Crystal; Case; Theory; Remark; Vacuum level (VL) shift due to the adsorbate, referenced to the adsorbate-free surface [eV]
hydroxylated α-Al2O3(0001), with 5.1 terminal OH and 5.1 bridging OH per nm²; adsorbed product of the step O-H* + Hf(NEtMe)4 → O-Hf(NEtMe)3* + HNEtMe, coverage 0.73 per nm²; r2SCAN on r2SCAN+rVV10 geometries; the product may have lower forms; -0.07
wurtzite ZnO(10-10) fluorinated to 11.9 F/nm²; reacted BCl3 (split into BCl2 (on O) and Cl (on Zn)), surface concentration Γ = 0.75 nm⁻²; r2SCAN on r2SCAN+rVV10 geometries; "the surface is metastable, as it has a lower form; other products may be lower"; -0.19